With CHGNet 0.3.0 (machine-learned potential), we obtain for Fe3SbO7 (R3m, No. 160) (remark: without LO-TO splitting) an ω_max(Γ) of 712 cm^-1. Calculations on Pd2PSb2I (P21) with PET-OMat-S (machine-learned potential) (remark: without LO-TO splitting) yield an ω_max(Γ) of 264 cm^-1. Calculations on Ag4PdAuSn2 (Pm, No. 6) with SevenNet-l3i5 (machine-learned potential) (remark: without LO-TO splitting) yield an ω_max(Γ) of 138 cm^-1. With PET-OMat-S (machine-learned potential), we obtain for Ge3Sn2SiN8 (Pm) (remark: without LO-TO splitting) an ω_max(Γ) of 900 cm^-1. With MACE-MPA-0 (machine-learned potential), we obtain for a 2D sheet of Bi2STe2 (remark: without LO-TO splitting) an ω_max(Γ) of 216 cm^-1. With MACE-MPA-0 (machine-learned potential), we obtain for Al5PAs4 (I-4, No. 82) (remark: without LO-TO splitting) an ω_max(Γ) of 382 cm^-1. Calculations on Nb3MoSi4 (Pm) with MACE-MPA-0 (machine-learned potential) (remark: without LO-TO splitting) yield an ω_max(Γ) of 369 cm^-1. Calculations on hafnium(IV) carbide (HfC) (Fm-3m, No. 225) (lattice parameters set to TiC values) with PBE (remark: without LO-TO splitting) yield an ω_max(Γ) of 625 cm^-1.